First-principles data

Measurements on MgMn2O4 (phase not stated) find a saturation moment per atom of 0.029 μB (4.2 K, approximate). According to LAK, MgMn2O4 [I4_1/a] (remark: not the ground state) has a net magnetic moment μ of 1.14 μB per atom.
According to DFT (PBE), Ni2SO [P4/mmm] (remark: doubtful: it includes the strain energy of another functional's geometry) has an enthalpy of formation of -0.18 eV atom⁻¹.
At the DFT (PBEsol) level, ScCo4Si [P-6m2] (+2.4% (0001) biaxial strain, out-of-plane dimension fixed) shows a density of states within about 0.2 eV of the Fermi energy of 1.205 states/eV per atom, a degree of spin polarisation around EF of -62.73 % and a maximum atom-resolved spin moment of 1.476 μB.
When Ga2O3 (C2/m) is measured, the band gap is 4.9 eV (bulk). According to DFT (PBE), Ga2O3 [P-3m1] has a theoretical band gap of 2.43 eV.
At the DFT (PBE) level, HgCd5Se2Te4 [P3m1] (remark: doubtful: it includes the strain energy of another functional's geometry) shows an enthalpy of formation of -0.43 eV atom⁻¹.
At the DFT (PBEsol) level, Cu5Co3 [Im-3m] shows an enthalpy of formation of 0.25 eV atom⁻¹.
At the DFT (PBEsol) level, TaNb5N6 [Pmm2] ((100)-plane biaxial strain: -0.5%) shows an elastic strain energy of 1.403 meV per atom and a ⟨σ∥⟩ (tension positive) of -3.907 GPa.
According to GFN1-xTB (tight binding), SnSi9 [I-4m2] has a theoretical smallest direct gap of 0.394 eV.